{"compound": "chlorine abstraction from CpTiCl3* by AlH(CH₃)₂* to yield CpTiCl2* and AlH(CH₃)₂Cl* on the Al-terminated (110) surface of γ-TiAl", "method": "optB88-vdW//rev-vdW-DF2", "remark": "the same calculation in rev-vdW-DF2 missed its lab check; DFT didn't follow the whole path", "activation barrier with respect to the separately adsorbed reactants [eV]": 0.36}
{"compound": "clean TiN(100)", "system": "C atom (bonded to 3 H and S) of intact adsorbed MeSH, surface concentration Γ = 0.86 nm⁻²", "method": "r2SCAN ΔSCF on r2SCAN+rVV10 geometries", "remark": "its lab check passed, but had no case like this", "C 1s XPS peak position on a Fermi-referenced binding-energy scale calibrated with one measured line [eV]": 286.42}
{"compound": "O vacancy in the near-interface region of crystalline monoclinic HfO₂(001) on amorphous SiO₂", "system": "z = 2.0 Å into a-SiO₂ (z = 0 at interface 1), bonding neighbors: 2 Si", "method": "r²SCAN", "remark": "one site in one model; a nearby site is lower; a lower state of another sort isn't counted; the same calculation in HSE06 missed its lab check", "trap level Et(+2/0) above EV of monoclinic HfO₂ [eV]": 3.36}
{"compound": "disordered RuO2 layer on Ru(0001), with 3.8 OH per nm² (a model of ruthenium's native oxide)", "system": "reaction MoCl5 → MoCl4* + Cl* at a full inhibitor layer of (dimethylamino)trimethylsilane (bound by SiMe3(NMe2) + H* → SiC3H9* + C2H7N; 2.5 per nm²), less one molecule per cell,, 1.57 nm² cell, gas at 10 Pa", "method": "transition-state theory on r2SCAN+rVV10", "remark": "not checked against measurements; one patch of a glass that a learned potential made; the product can fall back, so it assumes a further step that takes 1 s; with estimated vibrations", "log10(r_net / s⁻¹) per site at 250 °C, competing reactions neglected": -1.2, "log10(r_net / s⁻¹) per site at 400 °C, competing reactions neglected": -4.1, "log10(r_net / s⁻¹) per site at 550 °C, competing reactions neglected": -6.0}